Computed values

1. bare m-HfO2(-111) surface, surface Hf atom (bonded to 6 O, and to O of the adsorbate; 1.0 Å below the adsorbate-free surface's top heavy atom; one of 2 alike) beside intact adsorbed acetylacetone (enol), coverage 0.76 per nm²: r2SCAN on r2SCAN+rVV10 geometries (remark: at best metastable, as a reacted form is lower) ground-state QTAIM charge of Hf 2.66 e, Q_Bader of Hf (final state, incl. core-hole charge) 2.79 e, initial-state ΔBE(Hf 4f7/2) range across like atoms (max − min) 0.21 eV